cubic lithium sulfide
functional: strained cells' levels (r2SCAN, without spin-orbit coupling)
hole deformation potential: 1.7 eV

Zr2Pt (space group Fd-3m)
functional: DFT-r2SCAN
magnetic moment per atom: 0.00 μ_B/atom

K2TeCl4 (space group I4/mmm)
functional: DFT-HSE06
theoretical band gap: 2.99 eV

ZrAl2Si (space group I4/mmm)
functional: DFT-r2SCAN
atomic volume: 16.6 Å³/atom

Nb6AlTe (space group Pm-3)
functional: isotropic Eliashberg theory in r2SCAN
superconducting transition temperature from isotropic Eliashberg theory: 23.5 K

BaInPbH (space group P3m1)
functional: r2SCAN+rVV10
magnetic moment per atom: 0.00 μ_B/atom

Tl2CuNbTe4 (space group C2)
functional: r2SCAN+rVV10
magnetic moment per atom: 0.00 μ_B/atom

Cs2Sr2W3O12 (space group P213)
functional: DFT-r2SCAN
magnetic moment per atom: 0.00 μ_B/atom